We ran PBEsol on Cr₂Ru₄BeSn in P4/mmm, no. 123 and found that its magnetic moment is 0.3 Bohr magnetons per atom.
When Ta₁₁W(010) surface in Cmmm, no. 65 (6.9 Å thick film) is calculated with PBEsol, the WF is 4.8 eV.
When vanadium-site Ir (Ir(V)) in NbVO₅ in Pnma, no. 62 (1-in-4 replacement) is calculated with r2SCAN, the computed largest gap near EF is 0.938 eV and the computed gap between the highest occupied and lowest unoccupied levels is 0.938 eV.
We ran PBEsol+DMFT on MgFe₆Ge₄(0001) surface in R-3m, no. 166 (13.0 Å thick film) and found that its highest long-lived on-site d-electron moment in the paramagnetic (PM) phase is 1.950 Bohr magnetons, its instantaneous d-shell moment (maximum over sites) is 2.434 Bohr magnetons and its quasiparticle mass enhancement is 4.333.
When the neutral O interstitial (Oᵢ) in ordered InP₀.₈As₀.₂ in C2/m, no. 12 (30-atom simulation cell, with respect to the elemental phases) is calculated with LDA (remark: doubtful: it includes the strain energy of another functional's geometry), the defect formation energy is -2.6 eV.
When Sc₂NbSi₂ in P4/mbm, no. 127 is calculated with r²SCAN+SOC, the density of states within about 0.2 eV of the Fermi energy is 0.726 states/eV per atom.
When neutral U on the Al site (UAl) (12-fold site) in UCu₄Al₈ in I4/mmm, no. 139 (26-atom simulation cell, with respect to the elemental phases) is calculated with SevenNet-l3i5 (machine-learned potential), the defect formation energy is 1.5 eV.
When Sc₂Se₃(010) surface in P2₁/m, no. 11 (7.6 Å thick film) is calculated with mBEEF (remark: doubtful: it includes the strain energy of another functional's geometry), the surface energy γ is 0.6 J m⁻².
When Pd substituting for Si in Mg2SiO4 in Fd-3m (1 in 8) is calculated with HSE06 (remark: doubtful: the run may have ended in a false, metastable or unconverged electronic or spin state), the computed largest gap near EF is 3.649 eV, the computed gap between the highest occupied and lowest unoccupied levels is 1.312 eV, the total magnetization of the cell is 2 Bohr magnetons and the largest single-site spin moment (m_max) is 1.037 Bohr magnetons. Experimentally, undoped Mg2SiO4 (forsterite, Pnma) has an optical gap of 7.5 eV (single crystal, onset of absorption, possibly excitonic, band gap may be higher, optical transmission).
We ran v2-sregTM on a neutral Pt-site vacancy (VPt) in Pt₂Cu₃ in P4₂/m, no. 84 (supercell of 40 atoms) and found that its density of states within about 0.4 eV of the Fermi energy is 0.614 states/eV per atom.
We ran PBEsol on Sn₂MnTe₄ in C2/m, no. 12 and found that its magnetic moment is 0.5 Bohr magnetons per atom.
We ran HSE06 on the (110) surface of Co5GeSi4 in P4/m (18.1 Å film) and found that its computed band-gap energy is 0.0 eV.